Calculated properties

HSE06 run on Cs4KRb3Cd8Sb4As4 (space group P1) finished: E_form = -0.47 eV per atom
AM05 run on Pd₂AsSe (space group P2₁/c) (remark: doubtful: it includes the strain energy of another functional's geometry) finished: E_form = -0.29 eV per atom
r2SCAN+rVV10 run on In₃Ga₂AlN₆ (space group R3) finished: E_form = -0.50 eV per atom
PET-OMAD-S (machine-learned potential) run on ordered Hf₁.₇₅Ti₀.₂₅Sn (space group C2/m) finished: E_form = -0.35 eV per atom
rev-vdW-DF2 run on InAl₄GaTe₃Se₃ (space group Cm) finished: E_form = -0.49 eV per atom
PET-OMat-S (machine-learned potential) run on Fe₆Co (space group I4/mmm) finished: E_form = -0.02 eV per atom
BEEF-vdW run on Cu3Sn (space group P63/mmc) (remark: doubtful: it includes the strain energy of another functional's geometry) finished: E_form = 0.03 eV per atom; vs experiment: Cu3Sn (phase not stated): formation enthalpy -30.1 kJ/mol
OFR2 run on Sc₄OsCl₄ (space group C2/c) (remark: doubtful: it includes the strain energy of another functional's geometry) finished: E_form = -1.60 eV per atom
HSE06 run on Ta₄Re₂MoIr (space group Pmmm) finished: E_form = -0.54 eV per atom
BEEF-vdW run on Y₂GeMoO₈ (space group I4̄) finished: E_form = -2.74 eV per atom
MACE-MPA-0 (machine-learned potential) run on theta-aluminum(III) oxide finished: E_form = -3.16 eV per atom; vs experiment: Al2O3 (α, R-3c): formation enthalpy -1669.8 kJ/mol (298 K)
r2SCAN+D3(BJ) run on ordered Si₀.₂₅Ge₀.₇₅S₂ (space group P1) finished: E_form = -0.56 eV per atom
rVV10 run on NbNi₂Te₂Se (space group P2₁/m), two-dimensional crystal, thickness 1 layer finished: E_form = -0.27 eV per atom
r2SCAN run on NaLiZnSe₂ (space group C2/m) finished: E_form = -1.14 eV per atom
PET-OMat-S (machine-learned potential) run on Pt2AgB (space group P21/m) finished: E_form = -0.19 eV per atom
HSE06 run on TiTa5Ge3 (space group R3) finished: E_form = -0.01 eV per atom
r2SCAN run on Ti₂NiP (space group P2₁/m) finished: E_form = -0.95 eV per atom
PBEsol run on Y₆N₅F (space group C2/m) finished: E_form = -2.02 eV per atom
OFR2 run on Ga₃N₂P (space group C2) (remark: doubtful: it includes the strain energy of another functional's geometry) finished: E_form = -0.45 eV per atom
r2SCAN+SOC run on Y₄BSe₃ (space group Cmmm) finished: E_form = -1.72 eV per atom
r2SCAN run on BeV₂O₆ (space group C2) finished: E_form = -2.56 eV per atom
vdW-DF-cx run on Ti₂Sn₃S₄Se₆ (space group Cm), two-dimensional crystal, thickness 1 layer finished: E_form = -0.69 eV per atom
PET-OMAD-S+D3(BJ) (machine-learned potential) run on Sb₂SeTe₂ (space group C2/m) finished: E_form = -0.14 eV per atom
r2SCAN run on Ta₃V₂C₅ (space group C2/m) finished: E_form = -0.66 eV per atom